We ran r²SCAN+U on trigonal Ba3UZr2O9 (barium uranium zirconium oxide) (P-3m1) and found that its magnetic polarization J is 0.098 T.
When tetragonal CaLa2Ga2 intermetallic (P4/mbm) is calculated with r²SCAN, the magnetic polarization J is 0.084 T and the spin polarization P at the Fermi energy is -9 %.
When tetragonal VIrPt2 intermetallic (P4/mmm) is calculated with r²SCAN, the magnetic polarization J is 0.19 T and the spin polarization P at the Fermi energy is 41 %.
We ran r²SCAN on monoclinic CuSnF6 (copper tin fluoride) (C2/c) and found that its magnetic polarization J is 0.11 T.
We ran r²SCAN on Ti5VMn6 (Immm) and found that its magnetic polarization J is 0.35 T and its spin polarization P at the Fermi energy is -68 %.
We ran r²SCAN on orthorhombic Li2IrCl6 (lithium iridium chloride) (Pnnm) and found that its magnetic polarization J is 0.061 T.
When Rb2KUBr8 (P2/m) is calculated with r²SCAN+U, the magnetic polarization J is 0.022 T.
We ran r²SCAN+U on Mn3Cr5O16 (Cm) and found that its magnetic polarization J is 0.90 T and its spin polarization P at the Fermi energy is 100 %.
When trigonal RuTlSbO6 (P312) is calculated with r²SCAN, the magnetic polarization J is 0.21 T and the spin polarization P at the Fermi energy is -93 %.
When Cs2KNpF6 (R-3m) is calculated with r²SCAN+U, the magnetic polarization J is 0.20 T.
We ran r²SCAN on orthorhombic Fe3Ni intermetallic (Immm) and found that its magnetic polarization J is 2.32 T and its spin polarization P at the Fermi energy is -66 %.
When cubic KReCl6 (potassium rhenium chloride) (F-43m) is calculated with r²SCAN+rVV10, the magnetic polarization J is 0.11 T and the spin polarization P at the Fermi energy is 100 %.